Calculated properties

SiO2 (amorphous, F coverage 4.1 nm⁻²), etch step (*O)2SiF2 + CHF3(g) → (*O)SiF3 + *OCHF2 (CHF3 breaking the Si-O back bond; once the site has reacted with 1 HF), cleavage of the 1.60 Å bond of the Si initially coordinated by F at 1.56 and 1.57 Å and O at 1.60 and 1.60 Å, cell area 1.45 nm²; r2SCAN+rVV10 (remark: one patch of a glass that a learned potential made; one site of one small amorphous model; the surface is metastable, as it has a lower form; so low a frequency is only rough); lower limit for the imaginary reaction-coordinate frequency of the activated complex: 158 cm^-1
amorphous form of InGaZnO4, O atom (bonded to 2 In, 1 Ga and 1 Zn; 3.23 Å from the defect) at an O vacancy holding one H (charge -1; as H on metal; the missing O was bonded to 1 Ga and 3 Zn; nearest metals Zn at 1.6 Å, Zn at 1.8 Å, Ga at 1.9 Å, Zn at 2.0 Å and In at 3.4 Å); HSE06 on r2SCAN geometries (remark: such values missed their lab check; a learned potential made the glass; metals trap two of the electrons, and in HSE06 such forms are almost never as stable as charge +1); C_Q(¹⁷O): -1.34 MHz
amorphous Ga-Zn mixed oxide with a molar Ga-to-Zn ratio of 2:1, Ga atom (bonded to 4 O; 1.71 Å from the defect) at an O vacancy (charge +2; the missing O was bonded to 3 Ga; nearest metals Ga at 1.7 Å, Ga at 1.9 Å, Ga at 2.5 Å, Ga at 3.3 Å and Zn at 3.3 Å); LAK on r2SCAN geometries (remark: such values missed their lab check; a learned potential made the glass; includes a lasting rearrangement of the glass); ⁷¹Ga quadrupole coupling constant (C_Q): 17.2 MHz
gas-phase dissociative electron attachment e⁻ + Co(MeCp)(C4H6) → Co(C4H6)⁻ + MeCp, ligand: butadiene; r2SCAN-D4//ωB97X-D3(BJ) (remark: not checked against measurements; the double hybrid and the other functionals disagree; a ground state's spin is unsure); thermodynamic threshold (T = 0 K): 3.72 eV
wurtzite AlN, vacancy–Mg complex (V(N)–Mg(Al)), charge +1, spin 1/2, about Cs symmetry, nucleus: Al with 4 N at 1.84 to 1.90 Å, 3.16 Å from the atom with the most spin; PBEsol on HSE06 geometries (remark: the isotropic part lacks core polarization); ²⁷Al isotropic hyperfine coupling constant: 7.11 MHz; b(²⁷Al) = (A_∥ − A_iso)/2: 0.43 MHz
Si self-diffusion along the Σ19 (331)[1-10] symmetric tilt grain boundary in diamond-cubic Si, charge 0; r2SCAN (remark: not checked against measurements); diffusion activation energy along [1-10], including any defect formation: 3.14 eV; diffusion activation energy along [11-6], including any defect formation: 4.27 eV
fluorite CaF2, Be interstitial defect, most stable configuration on the diffusion path; HSE06 (remark: a rival form or path lies close; not checked against measurements); minimum eigenvalue of the elastic dipole tensor P(q = +2), electron chemical potential at the VBM (positive for a defect that expands the host): 9.7 eV; middle principal elastic dipole moment at charge +2, Fermi level at VBM (sign convention: positive expands the crystal): 13.6 eV; maximum eigenvalue of the elastic dipole tensor P_ij for q = +2 and E_F = E_VBM (positive = expansive): 13.6 eV
gaseous SiF2(NH3), name: amminedifluorosilicon; G0W0@ωB97X-D3(BJ)//ωB97X-D3(BJ); binding energy of occupied level 1 counted down from the HOMO, degenerate levels counted once: 8.8 eV; binding energy of occupied level 2 counted down from the HOMO, degenerate levels counted once: 13.8 eV; binding energy of occupied level 3 counted down from the HOMO, degenerate levels counted once: 14.1 eV; binding energy of occupied level 4 counted down from the HOMO, degenerate levels counted once: 14.5 eV; binding energy of occupied level 5 counted down from the HOMO, degenerate levels counted once: 15.4 eV; binding energy of occupied level 6 counted down from the HOMO, degenerate levels counted once: 15.9 eV
clean (111) surface of copper, Al atom (bonded to 3 Cl, and to 3 Cu of the surface) of intact adsorbed Al2Cl6, surface coverage 1.14 nm⁻²; RPBE ΔSCF on r2SCAN+rVV10 geometries (remark: not checked against measurements; partly dissociated, with a bond stretched by over 18%; at best metastable, as a reacted form is lower); work-function-corrected Al 2p3/2 binding energy shift vs. Al with 4 bonded Cl neighbours in Al2Cl6 vapour (Φ of the adsorbate-free surface added): -3.69 eV
W substituting for Al at the Σ9 (221)[1-10] symmetric tilt grain boundary in CsCl-type NiAl, substituting on the most open Al site, one solute atom per 0.74 nm²; r2SCAN (remark: not checked against measurements); energy change on moving the solute from a substitutional site in bulk NiAl to the segregation site: -0.28 eV
Ni substituting for Al at the Σ3 (111)[1-10] symmetric tilt grain boundary in CsCl-type RuAl, 1.62 solute atoms per nm²; LDA + Landauer transport (remark: the same calculation in r2SCAN missed its lab check on pure metals' clean boundaries; may not be converged; its magnetic state is unsure); RA of the spin-up channel alone: 3.49 fΩ m²; spin-down channel area-specific resistance: 3.49 fΩ m²
H-decorated C_Si near the interface of SiO2 on 4H-SiC(11-20), d = 2.3 Å into 4H-SiC from interface 1; HSE06 (remark: one site in one model; its depth differs with its charge; not checked against measurements); H trapping energy relative to the H interstitial 6.8 Å into 4H-SiC (positive = bound), E_F = E_V of 4H-SiC: 1.61 eV